Calculated properties

According to PBEsol + Boltzmann transport with a constant relaxation time, AlLuNi (P-62m) (r2SCAN lattice parameters and atomic positions) (remark: the same calculation in r2SCAN missed its lab check on Hall coefficients for a constant mean free path; a component's sign depends on the scattering that is assumed; so anisotropic that a polycrystal's value can lie far from the mean) has an ordinary weak-field Hall coefficient at 295 K (negative if electron-like) (field along a) of 2.67 ×10⁻¹⁰ m³/C, an ordinary weak-field Hall coefficient at 295 K (negative if electron-like) (field along c) of 1.14 ×10⁻¹⁰ m³/C and an ordinary weak-field Hall coefficient at 295 K (negative if electron-like) (averaged over directions) of 2.16 ×10⁻¹⁰ m³/C. At the DFT (r2SCAN) level, interstitial Ta in ordered Ga0.125Al0.875N (Cm) (ordered phase of the alloy) (remark: the guest may have taken a host atom's site) shows a distance from the Ta atom to its nearest neighbour, N (charge +4) of 1.96 Å. According to DD-r2SCAN, interstitial Ag in wurtzite GaN (P63mc) (net spin 1 μB at charge +2 and 0 μB at charge +1) (remark: such values missed their lab check) has a vertical emission energy if radiative (electron capture at charge +2) of 2.65 eV, a vertical photoionization energy (electron release from charge +1) of 3.68 eV and a vertical photoionization energy (hole release from charge +2) of 1.04 eV. At the RPBE ΔSCF on r2SCAN+rVV10 geometries level, a Y atom (bonded to 15 C) of gaseous tris(ethylcyclopentadienyl)yttrium (Y(EtCp)3) (free gas-phase molecule) (remark: its lab check passed, but lacked some of these elements; less sure for a transition metal in a compound) shows a core-level Y 3d5/2 binding-energy shift (relative to Y bonded to 15 C in gaseous YCp3) of -0.35 eV. At the PBEsol ΔSCF on r2SCAN+rVV10 geometries level, an O atom (in CHO2; bonded to C, and to Mg of the surface; accepting an H bond from O; one of 2 alike) of reacted HCOOH (split into CHO2 (on Mg) and H (on O)) on clean MgO(100) (surface concentration Γ = 0.71 nm⁻²) (remark: other products may be lower) shows a core-level O 1s binding energy (from the vacuum level of the adsorbate-free surface, calibrated to one measured line) of 536.43 eV and a core-level O 1s binding-energy shift (relative to the substrate's own line) of 2.39 eV. According to optB88-vdW//rev-vdW-DF2, the dissociation of adsorbed CH3CH(CH3)OH into adsorbed CH3CH(CH3)O and H on Ru(0001) (remark: not checked against measurements) has a reaction energy (each species adsorbed separately) of -0.75 eV. At the HSE06-D3(BJ)//r2SCAN+rVV10 level, the reaction [C5H13O2Si]* + Ru(tmm)(CO)3 → [C5H13O2Si]Ru(tmm)(CO)2* + CO (Ru(tmm)(CO)3 = tricarbonyl(trimethylenemethane)ruthenium) at a full inhibitor layer of trimethoxy(propyl)silane (bound by Si(nPr)(OMe)3 + H* → SiC5H13O2* + CH4O; 2.0 per nm²) on a-TiO2 with an OH site density of 4.1 sites/nm² (lateral cell area: 1.46 nm²) (remark: not checked against measurements; an unconfirmed saddle; one patch of a glass that a learned potential made) shows a transition-state energy (relative to the separated reactants) of 1.07 eV and an activation barrier (from the adsorbed state) of 1.77 eV. According to ωB97X-D3(BJ), gaseous C2HF3⁺ (doublet, cation of: trifluoroethylene) has a shortest C-F bond length of 1.262 Å, a longest C-F bond length of 1.273 Å, a C-H bond length of 1.088 Å and a C-C distance of 1.416 Å. At the transition-state theory on optB88-vdW//r2SCAN+rVV10 level, the reaction MoCl5 → MoCl5* (between the inhibitors) at a full inhibitor layer of acetylacetone (enol) (bound by Hacac → C5H7O2* + ½ H2; 2.7 per nm²) on clean (0001) surface of cobalt (lateral cell area 1.47 nm², under 10 Pa of gas) (remark: not checked against measurements; each molecule is taken to wait as the bound ion; from a constrained structure, not a true saddle; other bonds change too; the adsorbed precursor is ionized, so this holds only at about one per cell; the inhibitors move aside, over an unknown barrier; the product can fall back, so it assumes a further step that takes 1 s; the top may be a constrained point on the way into the layer; with estimated vibrations) shows a log10 of the net rate per site in s⁻¹, ignoring competing reactions (250 °C) of -8.0, a log10 of the net rate per site in s⁻¹, ignoring competing reactions (400 °C) of -4.6 and a log10 of the net rate per site in s⁻¹, ignoring competing reactions (550 °C) of -5.6. According to rev-vdW-DF2//r2SCAN+rVV10, BMe3 adsorbed on bare Si(100), with buckled dimers (p(2×2)) (coverage 0.85 per nm², reacted: split into BC2H6 (on Si) and CH3 (on Si), 1 B-C bond opened) (remark: the same calculation in r2SCAN+rVV10 missed its lab check; other products may be lower) has a reactive adsorption energy from the gas (negative if exothermic) of -1.93 eV. According to DFT (r2SCAN), a S-on-C substitution in 4H-CSi (hexagonal C site, spin moment 1 μB in charge state +1 and 0 μB in charge state 0) (remark: such values missed their lab check) has a relaxation energy (charge +1, from the geometry of charge 0) of 0.51 eV, a Huang Rhys factor (charge +1, from the geometry of charge 0) of 9.8, an effective phonon energy (charge +1, along the +1/0 configuration coordinate) of 47 meV, a relaxation energy (charge 0, from the geometry of charge +1) of 0.29 eV, a Huang Rhys factor (charge 0, from the geometry of charge +1) of 5.1 and an effective phonon energy (charge 0, along the +1/0 configuration coordinate) of 46 meV. At the r2SCAN ΔSCF on HSE06 geometries level, an O atom (bonded to 1 Si at 1.66 Å and 2 Ga at 1.97 to 2.29 Å; 1.1 Å into the β-Ga2O3 from the interface) in a stack of β-phase Ga2O3(-201) with an amorphous SiO2 overlayer (remark: atoms' shifts narrowly missed their lab check; one small model of the interface) shows a core-level O 1s binding-energy shift (relative to the mean line inside the β-Ga2O3) of 0.11 eV. According to DFT (r2SCAN), an In atom (bonded to 5 O; 3.99 Å from the defect) (the higher in shift of 2 such) at an O vacancy (charge +2; the missing O was bonded to 2 In, 1 Ga and 1 Zn; nearest metals Ga at 2.1 Å, In at 2.3 Å, Zn at 2.5 Å, In at 2.7 Å and Ga at 3.6 Å) in non-crystalline In–Ga–Zn oxide with [In]:[Ga]:[Zn] = 1:3:2 (remark: not checked against measurements; a learned potential made the glass; includes a lasting rearrangement of the glass; without the cell's charged background, about 0.2 eV higher per unit of positive charge; with the core hole its sign may differ) has an initial-state In 1s binding-energy shift (relative to its element's mean in the defect-free film) of 0.46 eV and an initial-state In 1s binding-energy shift (relative to the same atom without the defect) of 0.51 eV. According to optB88-vdW//rev-vdW-DF2, SiClF3/δ-Ni2Si(100) (Ni-terminated, axes b < a < c) (remark: the same calculation in rev-vdW-DF2 missed its lab check on binding energies) has a harmonic free energy of adsorption at 10 Pa (200 °C) of 0.64 eV, a harmonic free energy of adsorption at 10 Pa (300 °C) of 0.88 eV and a harmonic free energy of adsorption at 10 Pa (400 °C) of 1.11 eV. According to r2SCAN+rVV10, N on S's site in free-standing monolayer MoS2 (2H) under 2% biaxial tension (remark: a lower bound, as the guest's own compounds aren't counted; not checked against measurements) has a formation energy when neutral (Mo-rich, with N from N2 gas) of 0.66 eV and a formation energy when neutral (S-rich, with N from N2 gas) of 2.02 eV. According to RPBE//rev-vdW-DF2, I atom transfer from adsorbed SiBr3I to the Si-terminated (112) surface of tetragonal WSi2, leaving SiBr3* has an energy of the transition state relative to the gas-phase reactant of 0.43 eV. At the PBEsol ΔSCF on r2SCAN+rVV10 geometries level, a C atom (bonded to 3 H and C; 0.7 Å above the adsorbate-free surface's top heavy atom) of intact adsorbed AlEt3 on bare amorphous InGaZnO4 substrate (surface concentration Γ = 0.86 nm⁻²) (remark: its lab check passed, but had no case like this; one small patch, and a learned potential made the glass; at best metastable, as a reacted form is lower) shows a core-level C 1s binding energy (from the vacuum level of the adsorbate-free surface, calibrated to one measured line) of 290.87 eV. According to hybrid DFT (HSE06), an arsenic–gallium divacancy (Va_As–Va_Ga) in AsGa (charge +1, spin 1/2, about Cs symmetry, nucleus: Ga with 4 As at 2.44 to 2.48 Å, 2.45 Å from the atom with the most spin, mean of 2 alike) (remark: sensitive to the k-mesh) has a net spin on the atom (in its Voronoi cell) of 0.023 electrons, a net s spin on the atom (in its PAW sphere) of -0.002 electrons, a net p spin on the atom (in its PAW sphere) of 0.011 electrons and a net d spin on the atom (in its PAW sphere) of 0.008 electrons. According to DFT (r2SCAN), YNiAl (P-62m) (r2SCAN structure) has a product ρλ of resistivity and mean free path (constant mean free path, along a) of 17.7 ×10⁻¹⁶ Ω m², a product ρλ of resistivity and mean free path (constant mean free path, along c) of 7.73 ×10⁻¹⁶ Ω m² and a product ρλ of resistivity and mean free path (constant mean free path, from the conductivity's mean over directions) of 12.4 ×10⁻¹⁶ Ω m². According to LAK on r2SCAN geometries, a Zn atom (neighbours O at 1.88, 1.96, 2.09 and 2.15 Å; nearest metal Zn at 2.66 Å; 4.24 Å from the defect) at interstitial H (charge 0; as H on metal; nearest metals Zn at 1.7 Å, Zn at 1.8 Å, Zn at 2.4 Å, Zn at 2.7 Å and Zn at 3.4 Å) in amorphous ternary oxide containing gallium and zinc in a mole ratio of 1 to 5 (remark: a learned potential made the glass; the structure isn't a minimum in HSE06; the isotropic part lacks core polarization; this form is never the stable one in HSE06) has an isotropic ⁶⁷Zn hyperfine coupling of -7.4 MHz, a principal ⁶⁷Zn hyperfine value (smallest in size) of -4.3 MHz, a principal ⁶⁷Zn hyperfine value (middle in size) of -8.0 MHz and a principal ⁶⁷Zn hyperfine value (largest in size) of -9.8 MHz. At the r2SCAN on HSE06 geometries level, a Ge-on-Hf substitution in ordered Hf0.5Zr0.5O2 (Pc) (polar orthorhombic phase, Hf and Zr in alternate (001) planes, charge +1, spin 1/2, about C1 symmetry, nucleus: O with 2 Hf at 2.01 to 2.24 Å and 1 Zr at 2.15 Å, 2.76 Å from the atom with the most spin) shows a quadrupole coupling eQVzz/h of ¹⁷O of 1.53 MHz and a net spin on the atom (in its Voronoi cell) of 0.055 electrons. At the DFT (PBEsol) level, the band of the rock of CH3 bonded to Si (the lower in wavenumber of 2 such; one mode per cell) at the reacting site after the step O-H* + SiMe2(NMe2)2 → O-SiMe2(NMe2)* + HNMe2 on α-cristobalite SiO2(101) with a single-silanol density of 4.9 nm⁻² (lateral cell size 1.6 nm²) (remark: such values missed their lab check in r2SCAN+rVV10; the product may have lower forms) shows a harmonic wavenumber of 712 cm-1. According to ωB97M-V//ωB97X-D3(BJ), the gas-phase dissociation SiMe3(OiPr)⁺ → SiMe3⁺ + OiPr (remark: not checked against measurements) has a dissociation energy at 0 K of 2.13 eV. According to HSE06 ΔSCF on r2SCAN geometries, the Mg–Na complex (Mg_Zn–Na_Zn) in OZn (charge -1, atom: O with 1 Mg at 1.91 Å, 2 Zn at 1.91 Å and 1 Na at 2.18 Å, 1.9 Å from the defect) (remark: such values missed their lab check) has a core-level O 1s binding-energy shift (relative to the perfect crystal) of -1.26 eV.